Computed values

C₁₇H₁₀BrNO₄ (P2₁, no. 4) was studied in r²SCAN+rVV10, where its E_hull equals 397 meV per atom, its cohesive energy Ec equals 5.28 eV atom⁻¹ and its density equals 1.74 g/cm³.
In experiments on KIO3 (triclinic, P1), the density is 3.89 g/cm³. KIO₃ (R3, no. 146) was studied in r2SCAN, where its density equals 4.00 g/cm³.
Within r²SCAN+rVV10, ordered SrI₁.₅Cl₀.₅ (C2/m, no. 12) is found to have a heat of formation of -2.2 eV atom⁻¹.
BaTa₄O₁₁ (R32, no. 155) was studied in r2SCAN, where its compression modulus equals 189 GPa.